r2SCAN meta-GGA predicts that orthorhombic NbTcP (Pnma) has an optical reflectivity R at 450 nm of 56 %, an optical reflectivity R at 550 nm of 55 %, an optical reflectivity R at 633 nm of 55 % and an optical reflectivity R at 650 nm of 55 %. r2SCAN meta-GGA predicts that orthorhombic Hf<sub>2</sub>TaNbGe<sub>2</sub> (Immm) has an optical reflectivity R at 450 nm of 50 %, an optical reflectivity R at 550 nm of 53 %, an optical reflectivity R at 633 nm of 52 % and an optical reflectivity R at 650 nm of 53 %. r2SCAN meta-GGA gives cubic Sc<sub>3</sub>SnB (Pm-3m) an optical reflectivity R at 450 nm of 50 %, an optical reflectivity R at 550 nm of 45 %, an optical reflectivity R at 633 nm of 46 % and an optical reflectivity R at 650 nm of 47 %. r2SCAN meta-GGA gives CrPdPt2 (P4/mmm) an optical reflectivity R at 450 nm of 59 %, an optical reflectivity R at 550 nm of 63 %, an optical reflectivity R at 633 nm of 65 % and an optical reflectivity R at 650 nm of 66 %. r2SCAN meta-GGA gives Y6Zn5Al (Cmmm) an optical reflectivity R at 450 nm of 52 %, an optical reflectivity R at 550 nm of 51 %, an optical reflectivity R at 633 nm of 51 % and an optical reflectivity R at 650 nm of 51 %. r2SCAN meta-GGA predicts that tetragonal Cu<sub>5</sub>GaP (P4/mmm) has an optical reflectivity R at 450 nm of 41 %, an optical reflectivity R at 550 nm of 45 %, an optical reflectivity R at 633 nm of 51 % and an optical reflectivity R at 650 nm of 54 %. r2SCAN meta-GGA predicts that rhombohedral Ca<sub>3</sub>Au<sub>4</sub>In (R-3m) has an optical reflectivity R at 450 nm of 62 %, an optical reflectivity R at 550 nm of 68 %, an optical reflectivity R at 633 nm of 71 % and an optical reflectivity R at 650 nm of 72 %. r2SCAN meta-GGA predicts that tetragonal La<sub>2</sub>MgPt<sub>4</sub>Si<sub>3</sub> (P-4m2) has an optical reflectivity R at 450 nm of 43 %, an optical reflectivity R at 550 nm of 43 %, an optical reflectivity R at 633 nm of 48 % and an optical reflectivity R at 650 nm of 48 %. r2SCAN meta-GGA gives RuAuAl2 (P4/mmm) an optical reflectivity R at 450 nm of 35 %, an optical reflectivity R at 550 nm of 47 %, an optical reflectivity R at 633 nm of 56 % and an optical reflectivity R at 650 nm of 56 %. r2SCAN meta-GGA predicts that CuAg2Zn6 (Cmmm) has an optical reflectivity R at 450 nm of 68 %, an optical reflectivity R at 550 nm of 67 %, an optical reflectivity R at 633 nm of 75 % and an optical reflectivity R at 650 nm of 76 %. r2SCAN meta-GGA predicts that NaGa4 (I4/mmm) has an optical reflectivity R at 450 nm of 63 %, an optical reflectivity R at 550 nm of 60 %, an optical reflectivity R at 633 nm of 61 % and an optical reflectivity R at 650 nm of 61 %. r2SCAN meta-GGA gives orthorhombic CaYNi<sub>4</sub>In<sub>2</sub> (Pmm2) an optical reflectivity R at 450 nm of 52 %, an optical reflectivity R at 550 nm of 56 %, an optical reflectivity R at 633 nm of 60 % and an optical reflectivity R at 650 nm of 59 %. r2SCAN meta-GGA predicts that Y3IrC4 (C2/m) has an optical reflectivity R at 450 nm of 40 %, an optical reflectivity R at 550 nm of 43 %, an optical reflectivity R at 633 nm of 49 % and an optical reflectivity R at 650 nm of 50 %. r2SCAN meta-GGA gives orthorhombic HfZr<sub>6</sub>Ti (Amm2) an optical reflectivity R at 450 nm of 61 %, an optical reflectivity R at 550 nm of 64 %, an optical reflectivity R at 633 nm of 62 % and an optical reflectivity R at 650 nm of 63 %. r2SCAN meta-GGA gives hexagonal MgAg<sub>3</sub> (P6<sub>3</sub>/mmc) an optical reflectivity R at 450 nm of 89 %, an optical reflectivity R at 550 nm of 91 %, an optical reflectivity R at 633 nm of 93 % and an optical reflectivity R at 650 nm of 93 %. r2SCAN meta-GGA gives monoclinic Sr<sub>2</sub>Pt<sub>6</sub>GaGe (C2/m) an optical reflectivity R at 450 nm of 52 %, an optical reflectivity R at 550 nm of 49 %, an optical reflectivity R at 633 nm of 51 % and an optical reflectivity R at 650 nm of 51 %. r2SCAN meta-GGA gives tetragonal SrNi<sub>2</sub>Ge<sub>2</sub> (P4/nmm) an optical reflectivity R at 450 nm of 37 %, an optical reflectivity R at 550 nm of 54 %, an optical reflectivity R at 633 nm of 61 % and an optical reflectivity R at 650 nm of 62 %. r2SCAN meta-GGA gives Al$_{2}$In$_{2}$RhSr (No. 51) an optical reflectivity R at 450 nm of 61 %, an optical reflectivity R at 550 nm of 60 %, an optical reflectivity R at 633 nm of 56 % and an optical reflectivity R at 650 nm of 56 %. r2SCAN meta-GGA predicts that orthorhombic Ni<sub>3</sub>Ir (Cmmm) has an optical reflectivity R at 450 nm of 70 %, an optical reflectivity R at 550 nm of 69 %, an optical reflectivity R at 633 nm of 69 % and an optical reflectivity R at 650 nm of 69 %. r2SCAN meta-GGA gives orthorhombic Rh<sub>3</sub>Pt<sub>3</sub>B<sub>2</sub> (Cmcm) an optical reflectivity R at 450 nm of 57 %, an optical reflectivity R at 550 nm of 64 %, an optical reflectivity R at 633 nm of 69 % and an optical reflectivity R at 650 nm of 69 %. r2SCAN meta-GGA gives monoclinic Ni<sub>4</sub>CuAl<sub>2</sub> (P2<sub>1</sub>/m) an optical reflectivity R at 450 nm of 51 %, an optical reflectivity R at 550 nm of 58 %, an optical reflectivity R at 633 nm of 60 % and an optical reflectivity R at 650 nm of 61 %. r2SCAN meta-GGA predicts that trigonal Sc<sub>2</sub>Pt<sub>4</sub>InAl (P-3m1) has an optical reflectivity R at 450 nm of 47 %, an optical reflectivity R at 550 nm of 42 %, an optical reflectivity R at 633 nm of 49 % and an optical reflectivity R at 650 nm of 51 %. r2SCAN meta-GGA predicts that monoclinic Ti<sub>5</sub>Pd<sub>5</sub>Cu<sub>2</sub> (C2/m) has an optical reflectivity R at 450 nm of 51 %, an optical reflectivity R at 550 nm of 52 %, an optical reflectivity R at 633 nm of 54 % and an optical reflectivity R at 650 nm of 54 %. r2SCAN meta-GGA predicts that orthorhombic NiRhZn<sub>6</sub> (Fmmm) has an optical reflectivity R at 450 nm of 52 %, an optical reflectivity R at 550 nm of 59 %, an optical reflectivity R at 633 nm of 66 % and an optical reflectivity R at 650 nm of 67 %.